1. monoclinic Sc3FeSi3 (C2/m, no. 12), tantalum incorporated on the scandium sublattice (10-fold site), 1/18 substitution: HSE06 hybrid DFT energy of substitution 0.61 eV
2. orthorhombic MoReS3Te (Pmn2_1, no. 31): r²SCAN+D3(BJ) enthalpy of formation -0.56 eV/atom
3. In2AlNP2 (Imm2): r2SCAN meta-GGA enthalpy of formation -0.36 eV/atom
4. TaMoC2 (P-3m1), Ge substituting for C, 1 in 18: rMS-RPBEl electronic density of states near the Fermi level (within about 0.4 eV) 0.508 states/eV per atom
5. AgP2VS6, Sb substituting for P in a sheet, 1 in 4: HSE06 hybrid DFT (remark: not the ground state) a-axis length 6.148 angstrom, b lattice parameter 10.87 angstrom, height difference Δz between the highest and lowest atoms 4.925 angstrom, mean distance between the dopant and its 4 nearest neighbours 2.375 angstrom, change in the in-plane area per atom 4.161 %
6. (100) tetragonal Ag2CuSnTe4 surface (I-42m, no. 121), 6.1 Å slab: GGA-PBEsol work function 4.98 eV
7. monoclinic Al4SeS5 (Cm, no. 8): HSE06+D3(BJ) hole eff. mass (directional harmonic avg.) 0.706 m_0, modulus of rigidity (Hill average) 25.48 GPa, Hill-averaged Young's modulus 65.59 GPa, highest zone-center phonon frequency of the computed cell 516.4 cm⁻¹, ΔH_mix relative to Al2S3 (Cmc21) and Al2Se3 (Cmc21) 10.89 meV per atom, Hill-averaged Poisson ratio 0.287
8. orthorhombic CsCdZn3As3 (Pmm2, no. 25), neutral arsenic vacancy (next to 2 Cd and 6 Zn), supercell size: 32 atoms, reference: pure elements: HSE06 hybrid DFT (remark: doubtful: it includes the strain energy of another functional's geometry) formation enthalpy 1.56 eV
9. cubic Ru3Ge7 (Im-3m, no. 229), neutral ruthenium vacancy, 40 atoms/cell: SCAN electronic density of states near the Fermi level (within about 0.4 eV) 0.309 states/eV per atom
10. tetragonal CaIrAl4Si2 (P4/mmm, no. 123), nickel incorporated on the silicon sublattice, 1/8 substitution: SG4 electronic density of states near the Fermi level (within about 0.4 eV) 0.284 states/eV per atom
11. tetragonal Ba3CaSe4 (P4/mmm, no. 123), neutral barium vacancy (site 1 of 2), supercell size: 32 atoms, reference: pure elements: GGA-PBEsol formation enthalpy 6.50 eV
12. trigonal Y2Ge (P31m, no. 157), aluminum incorporated on the germanium sublattice (site 2 of 2), 1/9 substitution: MS-PBEl (remark: doubtful: it includes the strain energy of another functional's geometry) energy of substitution 1.23 eV
13. (11-20) rhombohedral GaAlP2 surface (R-3m, no. 166), 5.8 Å slab: DFT-LDA (remark: doubtful: it includes the strain energy of another functional's geometry) E_surf 1.15 J m⁻²
14. CsInBr3 (R-3), (10-10) surface, 7.0 Å film: DFT-LDA (remark: doubtful: it includes the strain energy of another functional's geometry) E_surf 0.28 J m⁻²
15. orthorhombic Ta3W2C5 (Immm, no. 71): r²SCAN+D3(BJ) electronic density of states near the Fermi level (within about 0.2 eV) 0.357 states/eV per atom
16. Sr3BiO6 (R-3), neutral Sr vacancy, 40-atom cell, from the pure elements: GGA-PBEsol formation enthalpy 9.71 eV